DFT results

* tetragonal Th$_2$N$_2$Te(101)/hexagonal MoTe$_2$(0001) interface: r2SCAN+rVV10 with HSE06 band edges valence band lineup (film measured from the substrate) 0.877 eV, conduction band lineup (film measured from the substrate) 1.71 eV
* rhombohedral CdCl$_2$(0001)/cubic Si(111) interface: r2SCAN+rVV10 with HSE06 band edges valence band lineup (film measured from the substrate) -3.67 eV, conduction band lineup (film measured from the substrate) 0.0746 eV
* matlockite-type PbBrF(001)/cubic Si(100) interface: r2SCAN+rVV10 with HSE06 band edges valence band lineup (film measured from the substrate) -2.42 eV, conduction band lineup (film measured from the substrate) -0.276 eV
* R-3 CrGeTe3(0001) on P63/mmc MoSe2(0001): r2SCAN+rVV10 with HSE06 band edges valence band lineup (film measured from the substrate) 0.289 eV, conduction band lineup (film measured from the substrate) -0.453 eV
* pyrite-type RuTe$_2$(111)/hexagonal WSe$_2$(0001) interface: r2SCAN+rVV10 with HSE06 band edges valence band lineup (film measured from the substrate) -0.691 eV, conduction band lineup (film measured from the substrate) -1.41 eV
* R-3m GaGeTe(0001) on Fm-3m K2Se(111): r2SCAN+rVV10 with HSE06 band edges valence band lineup (film measured from the substrate) -0.168 eV, conduction band lineup (film measured from the substrate) -2.32 eV
* wurtzite-derived Zn$_2$PN$_3$(100)/HfO$_2$(010) [Pbca] interface: r2SCAN+rVV10 with HSE06 band edges valence band lineup (film measured from the substrate) 1.06 eV, conduction band lineup (film measured from the substrate) -0.738 eV
* cubic CdTe(111)A/rhombohedral Al$_2$O$_3$(0001) interface, fit 3: r2SCAN+rVV10 with HSE06 band edges valence band lineup (film measured from the substrate) 2.11 eV, conduction band lineup (film measured from the substrate) -4.79 eV
* tetragonal RbAlF$_4$(001)/cubic PbTe(100) interface: r2SCAN+rVV10 with HSE06 band edges valence band lineup (film measured from the substrate) -3.04 eV, conduction band lineup (film measured from the substrate) 6.23 eV
* InSe(0001) [P6$_3$/mmc]/rhombohedral RbLaSe$_2$(0001) interface: r2SCAN+rVV10 with HSE06 band edges valence band lineup (film measured from the substrate) -1.43 eV, conduction band lineup (film measured from the substrate) -3.18 eV
* tetragonal InGaAs$_2$(001) [zincblende (100)]/monoclinic Ga$_2$O$_3$(100) interface: r2SCAN+rVV10 with HSE06 band edges valence band lineup (film measured from the substrate) 3.44 eV, conduction band lineup (film measured from the substrate) -0.165 eV
* Cmcm BaZnOS(001) on Fd-3m Si(111): r2SCAN+rVV10 with HSE06 band edges valence band lineup (film measured from the substrate) -0.270 eV, conduction band lineup (film measured from the substrate) 1.99 eV
* tetragonal LuPO$_4$(110)/trigonal BaSb$_2$O$_6$(11$\bar{2}$0) interface: r2SCAN+rVV10 with HSE06 band edges valence band lineup (film measured from the substrate) 0.894 eV, conduction band lineup (film measured from the substrate) 4.32 eV
* cubic SnTe(110)/monoclinic MgWO$_4$(010) interface: r2SCAN+rVV10 with HSE06 band edges valence band lineup (film measured from the substrate) 3.48 eV, conduction band lineup (film measured from the substrate) -1.08 eV
* rhombohedral Th$_3$N$_4$(0001)/hexagonal MoSe$_2$(0001) interface: r2SCAN+rVV10 with HSE06 band edges valence band lineup (film measured from the substrate) 0.448 eV, conduction band lineup (film measured from the substrate) 1.28 eV
* tetragonal ZnSiAs$_2$(110)/cubic SrCl$_2$(110) interface: r2SCAN+rVV10 with HSE06 band edges valence band lineup (film measured from the substrate) 3.19 eV, conduction band lineup (film measured from the substrate) -1.76 eV